Calculated properties

According to HSE06 with spin–orbit coupling, hole transport in KIn3Cr2O8(OH)6 (space group R-3m, #166) has a S (900 K, doping 1e+18 cm⁻³) of 697 μV K⁻¹, a S (900 K, doping 1e+19 cm⁻³) of 499 μV K⁻¹, a S (900 K, doping 1e+20 cm⁻³) of 302 μV K⁻¹ and a S (900 K, doping 1e+21 cm⁻³) of 122 μV K⁻¹.
According to r²SCAN with spin–orbit coupling, conduction electrons in BaZrO3 (space group I4/mcm, #140) has a S (900 K, doping 1e+18 cm⁻³) of -698 μV K⁻¹, a S (900 K, doping 1e+19 cm⁻³) of -500 μV K⁻¹, a S (900 K, doping 1e+20 cm⁻³) of -306 μV K⁻¹ and a S (900 K, doping 1e+21 cm⁻³) of -136 μV K⁻¹.
According to HSE06 with spin–orbit coupling, hole transport in ordered Ba0.5Sr0.5O2 (space group C2/m, #12) has a S (900 K, doping 1e+18 cm⁻³) of 871 μV K⁻¹, a S (900 K, doping 1e+19 cm⁻³) of 673 μV K⁻¹, a S (900 K, doping 1e+20 cm⁻³) of 475 μV K⁻¹ and a S (900 K, doping 1e+21 cm⁻³) of 284 μV K⁻¹.
At the HSE06 with spin–orbit coupling level, electrons in KH4F5 (space group I41/a) shows a S (900 K, doping 1e+18 cm⁻³) of -577 μV K⁻¹, a S (900 K, doping 1e+19 cm⁻³) of -380 μV K⁻¹ and a S (900 K, doping 1e+20 cm⁻³) of -191 μV K⁻¹.